First-principles data

According to r2SCAN, Ag3Au4 [Immm, orthorhombic] has a V/N of 17.4 Å³ per atom.